Crystal, Case, Method, Remark, "Log10 of the backward rate constant in s⁻¹ (300 °C, per site at unit coverages)"
SiH2Cl2* → SiHCl2* + H* on Cl-precovered Ni/Si-terminated NiSi(111) (6.9 Cl/nm²), surface cell area 1.16 nm², harmonic transition-state theory on optB88-vdW//rev-vdW-DF2, "the same calculation in rev-vdW-DF2 missed its lab check on clean surfaces' barriers; the layer rearranges into a higher form than its reference, and a lower one may exist", 9.0